Calculated properties

optB88-vdW//rev-vdW-DF2 run on the reaction CH3N(C)CH2* → CH3N(C)CH* + H* on Rh(111) (remark: the same calculation in rev-vdW-DF2 missed its lab check) finished: reaction barrier measured from the adsorbed reactant = 0.87 eV
HSE06 ΔSCF on r2SCAN geometries run on a-Ga-Zn-O (cation ratio Ga:Zn = 2:1), Ga atom (neighbours O at 1.87, 1.90, 1.94 and 2.08 Å; H at 1.69 Å; nearest metal Ga at 2.85 Å; 1.69 Å from the defect) at interstitial H (charge -1; as H on metal; nearest metals Ga at 1.7 Å, Ga at 1.8 Å, Ga at 3.2 Å, Ga at 3.3 Å and Ga at 3.6 Å) (remark: not checked against measurements; a learned potential made the glass; usually not the lowest form at this charge; includes a lasting rearrangement of the glass; without the cell's charged background, about 0.2 eV higher per unit of positive charge) finished: Ga 2p chemical shift in binding energy, referenced to the average of all Ga sites in the defect-free film = -0.26 eV